Calculated properties

At the CCSD(T)//ωB97X-D3(BJ) level, the gas-phase dissociation HfCl3(OSiH3) → HfCl2(OSiH3) + Cl (remark: not checked against measurements) shows a bond dissociation energy at 0 K of 5.26 eV.

At the PBE0-D3(BJ)//ωB97X-D3(BJ) level, the gas-phase dissociation AlMeI2 → AlI2 + CH3 (remark: not checked against measurements) shows a bond dissociation energy at 0 K of 3.27 eV.

According to r2SCAN-D4//ωB97X-D3(BJ), the dissociation of GaCl(OH) into Ga(OH) and Cl in the gas phase (remark: not checked against measurements) has a bond dissociation energy at 0 K of 2.36 eV.

At the ωB97M-V//ωB97X-D3(BJ) level, the gas-phase dissociation Al(CH2SiMe3)Cl2 → Al(CH2SiMe3)Cl + Cl (remark: not checked against measurements) shows a bond dissociation energy at 0 K of 5.19 eV.

According to B2GP-PLYP-D3(BJ)//ωB97X-D3(BJ), the gas-phase dissociation NEtMe2 → CH3N(CH2)CH2CH3 + H (parent molecule: ethyldimethylamine) (remark: not checked against measurements) has a bond dissociation energy at 0 K of 3.81 eV.

According to ωB97M-V//ωB97X-D3(BJ), the gas-phase dissociation InMePh → InPh + CH3 (remark: not checked against measurements) has a bond dissociation energy at 0 K of 1.09 eV.

According to r2SCAN-D4//ωB97X-D3(BJ), the gas-phase dissociation TiCl3(NMe2) → TiCl2(NMe2) + Cl (remark: not checked against measurements) has a bond dissociation energy at 0 K of 4.38 eV.

At the PBE0-D3(BJ)//ωB97X-D3(BJ) level, the gas-phase dissociation InMe(SH) → In(SH) + CH3 (remark: not checked against measurements) shows a bond dissociation energy at 0 K of 0.86 eV.